[SCAN] TaTi5C6 [P-3m1] (remark: doubtful: it includes the strain energy of another functional's geometry): ΔE_f = -0.99 eV per atom
[PET-OMat-S (machine-learned potential)] PtTa₂S₃Se₃ [P3m1] (remark: doubtful: it includes the strain energy of another functional's geometry): ΔE_f = -0.70 eV per atom
[PBEsol] Ti3CoPt2Ge3 [R32]: ΔE_f = -0.75 eV per atom
[PET-OMAD-S (machine-learned potential)] ordered In₀.₅Ga₀.₂₅Al₀.₂₅P [P3m1]: ΔE_f = -0.31 eV per atom
[SCAN+rVV10] MgCdSc8Zr2 [I4/mmm] (remark: doubtful: it includes the strain energy of another functional's geometry): ΔE_f = -0.06 eV per atom
[r2SCAN+SOC] TiPd₂Sb [P4/mmm]: ΔE_f = -0.52 eV per atom
[r2SCAN+rVV10] Sc₃In₂Al₂N₇ [R-3m] (remark: doubtful: it includes the strain energy of another functional's geometry): ΔE_f = -1.35 eV per atom
[SCAN] Co₂GaGe₂ [P-3m1]: ΔE_f = -0.18 eV per atom
[OFR2] Ta₄WN₅ [P-6m2]: ΔE_f = -1.16 eV per atom
[rVV10] HfSn4Se9Te [P3m1]: ΔE_f = -0.45 eV per atom
[r2SCAN] KAg₂Sb [Fm-3m]: ΔE_f = -0.03 eV per atom
[HSE06] Ba2Zn4BiP3 [C222]: ΔE_f = -0.44 eV per atom
[PET-MAD-S 1.6 (machine-learned potential)] Cd₂ZnSeTe₂ [I-4m2]: ΔE_f = -0.64 eV per atom
[r2SCAN+rVV10] Ca₂La₂CuAgP₄ [Cm]: ΔE_f = -1.18 eV per atom
[HSE06] TiIrRhIn [I-4m2]: ΔE_f = -0.85 eV per atom
[PBEsol] Sr4AuGa [P4/mmm]: ΔE_f = -0.38 eV per atom
[vdW-DF3-opt1] HfPdSi [P-6m2]: ΔE_f = -0.83 eV per atom
[rVV10] IrClBr₃ [Cc] (remark: doubtful): ΔE_f = -0.54 eV per atom
[r2SCAN] Zn₄Se₃SF₄ [P1]: ΔE_f = -1.46 eV per atom
[vdW-DF3-opt2] CaMg₃Te₄ [Pm-3m]: ΔE_f = -1.03 eV per atom
[PBEsol] LaIrGe₂Si [I4mm]: ΔE_f = -0.80 eV per atom
[HSE06] CsAsN₂ [Fd-3m]: ΔE_f = 0.33 eV per atom
[MACE-MPA-0+D3(BJ) (machine-learned potential)] AgAlSnTe₄ [I-4]: ΔE_f = -0.20 eV per atom
[PBEsol] InGa₅N₆ [P3m1]: ΔE_f = -0.45 eV per atom
[MACE-MPA-0 (machine-learned potential)] Rb₂TeO₃ [P321]: ΔE_f = -1.64 eV per atom
[RPA@r2SCAN] V₂Ni₃Pd [Pmm2]: ΔE_f = -0.24 eV per atom
[PBEsol] Hf₃Ru₆InGa₂ [Immm]: ΔE_f = -0.51 eV per atom
[SevenNet-0+D3(BJ) (machine-learned potential)] BiSb₃STe₅ [Pm]: ΔE_f = -0.21 eV per atom
[optB88-vdW] Cu₂SiS₃ [Imm2]: ΔE_f = -0.56 eV per atom
[BLYP] Mg4PtCu [I422]: ΔE_f = -0.52 eV per atom
[PET-OMAD-S (machine-learned potential)] ordered Si₀.₅Ge₀.₅ [P-3m1]: ΔE_f = 0.02 eV per atom
[vdW-DF3-opt2] CdGaAlSeS₂Te [P1]: ΔE_f = -0.72 eV per atom